First-principles data

layered hexagonal GaN alloyed with Sc (50% of the cation sublattice), flat layers imposed (zero stress, one Ga24Sc24N48 special quasirandom structure (SQS)) was studied in r²SCAN (remark: not checked against measurements), where its ΔE vs. wurtzite (B4) equals 90.6 meV per formula unit.
Within r2SCAN+rVV10, layered hexagonal Ga0.75Sc0.25N alloyed with In (8.33% of the cation sublattice), flat layers imposed (zero stress, one Ga32Sc12In4N48 special quasirandom structure (SQS)) (remark: not checked against measurements) is found to have a ΔE vs. wurtzite (B4) of 259.5 meV per formula unit.
Within r²SCAN, GaN with dual cation substitution by Ca (8.33%) and Si (8.33%) in the layered-hexagonal (h-BN-type) phase, layers held planar (zero stress, one Ga40Ca4Si4N48 special quasirandom structure (SQS)) (remark: not checked against measurements) is found to have a ΔE vs. wurtzite (B4) of 438.0 meV per formula unit.
Within r2SCAN+rVV10, rock salt Al0.67Sc0.33N with B on 12.5% of the cation sites (stress-free, one quasi-random Al26Sc16B6N48 cell) (remark: this method missed its lab check) is found to have a ΔE vs. wurtzite (B4) of 133.4 meV per formula unit.